Calculated properties

compound, system, functional, remark, optical effective mass of the holes [m_e], unscreened plasma energy [eV]
"Al-doped Si₃Ge (P-4m2, 2.08% of Ge sites substituted, 2.5×10²⁰ cm⁻³)", "ordered alloy, periodic array of neutral dopants, at the undoped r2SCAN lattice, no spin-orbit coupling", TASK on r2SCAN geometries, the same calculation in HSE06 missed its lab check, 0.292, 1.09
2H-WS₂ (space group P63/mmc) with P replacing 1.56% of the S atoms (5.7×10²⁰ cm⁻³), "bulk layered crystal, periodic array of neutral dopants, at the undoped r2SCAN+rVV10 lattice, no spin-orbit coupling", HSE06 on r2SCAN+rVV10 geometries, this method missed its lab check, 0.726, 1.04
"Cd-doped GaN (P63mc, 2.08% of Ga sites substituted, 9.2×10²⁰ cm⁻³)", "periodic array of neutral dopants, at the undoped r2SCAN lattice, no spin-orbit coupling", LAK on r2SCAN geometries, "the same calculation in HSE06 missed its lab check; the mass is rough, as the band is strongly mixed", 2.08, 0.779
"zinc-blende SiC (3C, F-43m) with 6.25% Ga substitution on the Si sublattice (3.0×10²¹ dopants/cm³)", "periodic array of neutral dopants, at the undoped r2SCAN lattice, no spin-orbit coupling", LAK on r2SCAN geometries, "the same calculation in HSE06 missed its lab check; the mass is rough, as the band is strongly mixed", 0.769, 2.33
2H-MoS2 (P63/mmc) with Ta on 2% of the Mo sites (3.7×10²⁰ cm⁻³), "bulk layered crystal, periodic array of neutral dopants, at the undoped r2SCAN+rVV10 lattice, no spin-orbit coupling", LAK on r2SCAN+rVV10 geometries, the same calculation in HSE06 missed its lab check, 0.800, 0.797
bulk SiGe (F-43m) in which 3.12% of the germanium sites are occupied by thallium (impurity density 7.3×10²⁰ cm⁻³), "chemically ordered alloy, periodic neutral impurities, r2SCAN lattice of the undoped host, spin-orbit coupling neglected", r2SCAN meta-GGA, the same calculation in HSE06 missed its lab check, 0.322, 1.77
"Ga-site-doped GaN (P63mc, [Zn]/([Zn]+[Ga]) = 2.78%, N_Zn = 1.2×10²¹ cm⁻³)", "periodic array of neutral dopants, at the undoped r2SCAN lattice, no spin-orbit coupling", LAK on r2SCAN geometries, "the same calculation in HSE06 missed its lab check; the mass is rough, as the band is strongly mixed", 1.55, 1.04
2H-WSe2 (P63/mmc) with Nb on 2% of the W sites (3.2×10²⁰ cm⁻³), "bulk layered crystal, periodic array of neutral dopants, at the undoped r2SCAN+rVV10 lattice, no spin-orbit coupling", LAK on r2SCAN+rVV10 geometries, the same calculation in HSE06 missed its lab check; the sampled k-points may miss some valleys, 0.850, 0.723
2H-MoS2 (P63/mmc) with P on 2.08% of the S sites (7.7×10²⁰ cm⁻³), "bulk layered crystal, periodic array of neutral dopants, at the undoped r2SCAN+rVV10 lattice, no spin-orbit coupling", TASK on r2SCAN+rVV10 geometries, the same calculation in HSE06 missed its lab check, 0.860, 1.11
"Ga-doped SiGe (F-43m, 6.25% of Ge sites substituted, 1.5×10²¹ cm⁻³)", "ordered alloy, periodic array of neutral dopants, at the undoped r2SCAN lattice, no spin-orbit coupling", HSE06 on r2SCAN geometries, this method missed its lab check, 0.344, 2.42
2H-MoSe₂ (space group P63/mmc) with Nb replacing 4.17% of the Mo atoms (6.7×10²⁰ cm⁻³), "bulk layered crystal, periodic array of neutral dopants, at the undoped r2SCAN+rVV10 lattice, no spin-orbit coupling", r2SCAN on r2SCAN+rVV10 geometries, the same calculation in HSE06 missed its lab check; the sampled k-points may miss some valleys, 1.05, 0.938
Si3Ge (P-4m2) with Ga on 2.08% of the Ge sites (2.5×10²⁰ cm⁻³), "ordered alloy, periodic array of neutral dopants, at the undoped r2SCAN lattice, no spin-orbit coupling", r2SCAN meta-GGA, the same calculation in HSE06 missed its lab check, 0.322, 1.04
2H-WS₂ (space group P63/mmc) with Nb replacing 4.17% of the W atoms (7.7×10²⁰ cm⁻³), "bulk layered crystal, periodic array of neutral dopants, at the undoped r2SCAN+rVV10 lattice, no spin-orbit coupling", TASK on r2SCAN+rVV10 geometries, the same calculation in HSE06 missed its lab check, 0.772, 1.17
"SiGe:Ga (F-43m, N_Ga = 2.2×10²⁰ cm⁻³, 0.926% of Si sites)", "ordered alloy, periodic array of neutral dopants, at the undoped r2SCAN lattice, no spin-orbit coupling", r2SCAN meta-GGA, the same calculation in HSE06 missed its lab check, 0.291, 1.01
2H-WS2 (P63/mmc) with As on 1.56% of the S sites (5.7×10²⁰ cm⁻³), "bulk layered crystal, periodic array of neutral dopants, at the undoped r2SCAN+rVV10 lattice, no spin-orbit coupling", r2SCAN on r2SCAN+rVV10 geometries, the same calculation in HSE06 missed its lab check, 0.800, 0.995
bulk Si (Fd-3m) containing Al_Si defects at a site fraction of 1.85% (9.2×10²⁰ cm⁻³), "periodic array of neutral dopants, at the undoped r2SCAN lattice, no spin-orbit coupling", HSE06 on r2SCAN geometries, this method missed its lab check, 0.384, 1.81